{"formula": "alpha-quartz SiO2", "sg": "P3221", "case": "S on O's site next to Sn on Si's site, net spin 1 μB at charge +1 and 0 μB at charge 0", "xc": "r²SCAN", "remark": "from an extrapolated curve; such barriers missed their lab check, and real ones can be far lower", "classical capture barrier from the configuration-coordinate curves (hole capture at charge 0) [eV]": 0.02, "Marcus capture barrier (hole capture at charge 0) [eV]": 0.04}